Crystal	System	Method	Remark	Gibbs energy of the product complex relative to the separated reactants (25 °C) [kJ/mol]
bond-breaking attack of water aided by F⁻ on the Si–Si bond of the Si model cluster SiH(SiH₃)₂-SiH₃ in aqueous solution	3 additional explicit H₂O, etchant at 1 mol L⁻¹, associative reaction path	LC-ωPBE-D3(BJ)/SMD//B3LYP-D4	this method missed its lab check	-15.8
water-induced silicon–nitrogen bond rupture in a cluster model of polysilazane or hydrogen-rich nitride, SiH₂(NH₂)-NHSiH₃, in aqueous media	3 additional explicit water molecules, pure water, associative mechanism	PBE0-D3(BJ)/SMD//B3LYP-D4	this method missed its lab check	-35.3
F⁻ attack on a Si(GeH₃)F₂-GeH₃ cluster representing SiGe with Si–Ge bond rupture in aqueous medium	3 additional explicit H₂O, etchant at 1 mol L⁻¹, associative reaction path	PBE0-D3(BJ)/SMD//B3LYP-D4	this method missed its lab check	-85.4
wet-etch step in which aqueous HF₂⁻ breaks the Si-O bond of the SiO₂ cluster model Si(OH)₃-OSi(OH)₃	3 additional explicit H₂O, etchant at 1 mol L⁻¹, associative reaction path	DLPNO-CCSD(T)/CBS//B3LYP-D4 plus ωB97M-V/SMD solvation	this method missed its lab check	-1.1
GeCl₂(OH)–OGeH₃ + H₃O⁺(aq) (Ge–O acid hydrolysis, GeO₂ cluster model)	3 additional explicit H₂O, etchant at 1 mol L⁻¹, associative reaction path	PBE0-D3(BJ)/SMD//B3LYP-D4	this method missed its lab check	30.7
reaction of the silicon oxynitride model cluster SiF₃-OSi(NH₂)₃ with aqueous OH⁻ to break the Si–O bond	3 additional explicit H₂O, etchant at 1 mol L⁻¹, associative reaction path	r2SCAN-D4/SMD//B3LYP-D4	this method missed its lab check	-61.9
the aqueous cleavage of the Si-Si bond of Si(AsH2)(SiH3)(OH)-SiH3 (a cluster model of silicon with arsenic) by OH⁻	3 further explicit waters, etchant at 1 mol/L, associative path	LC-ωPBE-D3(BJ)/SMD//B3LYP-D4	this method missed its lab check	-87.3
aqueous cleavage of the In-O bond of In(OH)2(H2O)-OZn(OH)(H2O)2 (a cluster model of an oxide of In, Ga, Zn or Sn, such as IGZO or ITO) by oxalic acid	microsolvated by 3 extra waters, 1 mol/L etchant, metal binds the entering ligand first	PBE0-D3(BJ)/SMD//B3LYP-D4	this method missed its lab check; includes the metal's uptake of water; the metal may hold too few waters; forms with a further bridge, which can be much lower, were left out	-71.4